Calculated properties

compound & symmetry & system & method & remark & result \\
\hline
zirconium carbide (ZrC) & Fm-3m, No. 225 & vacancy-assisted Zn migration, substitutional on the C site, paired with V_C & r2SCAN & - & net Bader charge of the Zn atom in the transition state -0.61 e; μ(Zn) at the transition state 0.01 Bohr magnetons; saddle-point relaxation volume 19.6 Å³; nearest zinc-carbon distance at the transition state 2.03 Å; nearest zinc-zirconium distance at the transition state 2.53 Å \\
w-aluminum nitride & - & C$_\text{N}$-Zn$_\text{Al}$ associate, charge 0, atom: Zn with 3 N at 1.96 Å and 1 C at 2.24 Å, part of the defect & r2SCAN & the ground state's spin is unsure & ground-state Bader charge of Zn 1.06 e \\
fluorinated wurtzite ZnO(10-10), with 11.9 F per nm² & - & surface Zn atom (bonded to O and 2 F, and to O of the adsorbate; 0.9 Å below the adsorbate-free surface's top heavy atom) beside intact adsorbed EtOH, coverage 0.75 per nm² & r²SCAN on r²SCAN+rVV10 geometries & the surface is metastable, as it has a lower form & Bader charge on Zn in the ground state 1.41 e; final-state Bader charge of Zn, including the core-hole charge 2.01 e \\
zinc-blende ZnSe & F-43m & Pb on Zn's site, charge 0, atom: Zn with 4 Se at 2.43 to 2.46 Å, 4.1 Å from the defect & r2SCAN & - & ground-state Bader charge of Zn 0.80 e; change in Zn Bader charge relative to the perfect crystal 0.00 e \\
Si$_{0.5}$Ge$_{0.5}$(100)-p(2×2) (clean, asymmetric-dimer model) & - & Zn atom (in C2H5Zn; bonded to C, and to Ge of the surface) of reacted ZnEt2 (split into C2H5Zn (on Ge) and C2H5 (on Si)), surface coverage 0.82 nm⁻² & r²SCAN on r²SCAN+rVV10 geometries & one random arrangement of the alloy; other products may be lower & Bader charge on Zn in the ground state 0.55 e; final-state Bader charge of Zn, including the core-hole charge 0.89 e; ΔN$_{Bader}$ of the adsorbate (core-hole state minus ground state, overestimates charge transfer) 0.50 \\
palladium silicide (Pd$_{2}$Si) & P-62m, No. 189 & vacancy-assisted Zn migration, substitutional on the Pd site, paired with V_Pd & r2SCAN & - & net Bader charge of the Zn atom in the transition state 0.51 e; μ(Zn) at the transition state 0 Bohr magnetons; saddle-point relaxation volume 1.3 Å³; nearest zinc-palladium distance at the transition state 2.48 Å; nearest zinc-silicon distance at the transition state 2.58 Å \\
molybdenum mononitride (MoN) & Pnma, No. 62 & vacancy-assisted Zn migration, Mo-site substitution plus Mo vacancy, b < c < a cell convention & r2SCAN & a structure wasn't relaxed in its final electronic state & net Bader charge of the Zn atom in the transition state 1.15 e; μ(Zn) at the transition state 0.01 Bohr magnetons; saddle-point relaxation volume -0.9 Å³; nearest zinc-nitrogen distance at the transition state 2.11 Å \\
Zn_i in amorphous Ti$_{38}$B$_{25}$N$_{37}$ & - & initially placed in the largest voids and relaxed, averaged over sites & r2SCAN & a learned potential made the glass & Bader charge of Zn at its equilibrium site 0.51 e; QTAIM atomic volume of Zn at the equilibrium position 12.3 Å³; magnetic moment of Zn at rest 0 Bohr magnetons; nearest-neighbor distance of Zn in the relaxed structure 2.03 Å \\
Zn_i in amorphous NbN & - & initially placed in the largest voids and relaxed, averaged over sites & r2SCAN & a learned potential made the glass & Q$_{B}$(Zn) at the TS of the lowest-E$_{a}$ hop 0.26 e; V$_{B}$(Zn) at the TS of the lowest-E$_{a}$ hop 14.3 Å³; Zn magmom at the transition state of the easiest hop 0 Bohr magnetons; nearest-neighbor distance of Zn at the saddle point of the lowest-barrier hop 2.19 Å \\